Simulation summary

Calculations on CaZr2Ni2 in I4/mmm (on the lattice of CaZr2Ir2) with r²SCAN (remark: without LO-TO splitting) yield a top optical phonon of 201 cm-1. With PBEsol, we obtain for CdRuF6 in R-3 (remark: doubtful: two programs disagree under PBEsol) a volume of 14.2 Å³/atom. Experiment gives unstrained CdS (sphalerite, F-43m) a band gap of 2.42 eV (298 K). Calculations on hawleyite (cadmium sulfide) (+1.5% [111] uniaxial strain, lateral dimensions fixed) with HSE06 yield a calculated smallest direct gap of 2.066 eV. Calculations on Au2 Cu1 Ni1 Sn2 in Immm (P = 16 GPa) with PET-OMat-S (machine-learned potential) yield a lowest optical phonon at the zone centre (negative if imaginary) of 62.50 cm⁻¹. Calculations on MgNbCu4 in F-43m with HSE06 yield a bulk modulus of 126 GPa. With LDA, we obtain for C5 Pb1 Si4 in I-4 a calculated smallest direct gap of 2.397 eV. With PBEsol, we obtain for Ga2Al2S2Te3Se in P1 a static permittivity of 11.1. With PET-OMat-S (machine-learned potential), we obtain for As4 Ba2 Mg2 Sr1 in C2/m a shear modulus (Hill average) of 23.63 GPa, a Young's modulus (Hill average) of 58.93 GPa, a highest zone-centre vibration of the computed cell of 259.0 cm⁻¹, an energy of mixing from Ba3Mg2As4 and Sr3Mg2As4 in the C2/m structure of -10.66 meV/atom, a Poisson's ratio (Hill average) of 0.247 and a longitudinal speed of sound in a polycrystal of 3.952 km/s. Calculations on As1 Ga2 N1 in P3m1 (ε_biax = -0.5% in the (0001) plane) with r²SCAN yield a resistivity from phonons at 300 K (in the basal plane) of 36.84 μΩ cm, a resistivity from phonons at 300 K (along c) of 58.56 μΩ cm, an electron-phonon coupling constant λ of 0.248 and an electrons' mean free path at 300 K of 15.07 nm. Calculations on As4 Ba1 Ge4 Sr1 in P2/m with vdW-DF3-opt1 yield a shear modulus (Hill average) of 32.43 GPa, a Young's modulus (Hill average) of 80.33 GPa and a Poisson's ratio (Hill average) of 0.239. Calculations on Mn2 Ta1 Ti4 V3 in Amm2 (+3% strain applied along the [100] axis) with PBEsol (remark: without LO-TO splitting) yield a top optical phonon of 312 cm-1. With HSE06, we obtain for Ag4 Cu1 in Immm a calculated band gap of 0.00 eV.